AuPdZr₂ in P4/mmm, No. 123 | PET-MAD-S 1.6 (machine-learned potential) | C11: 143.8 GPa | C12: 78.38 GPa | C13: 123.2 GPa | C33: 194.7 GPa | C44: 60.32 GPa
Al₃MgRu₂ in P4/mmm, No. 123 | DFT-LDA | calculated E_gap: 0.00 eV
Mg₄SSe₂Te in P-4m2, No. 115 | DFT-LDA | formation enthalpy: -1.19 eV per atom
CuNiRhZr in Pmmm, No. 47, +4.5% uniaxial strain along [001] | DFT (PBEsol) | average DOS within approximately ±0.2 eV of the Fermi level: 0.197 states/eV per atom | mean Fermi velocity ⟨vF⟩: 3.998 10⁵ m/s | E_strain: 15.29 meV per atom | uniaxial tensile stress (negative in compression): 8.225 GPa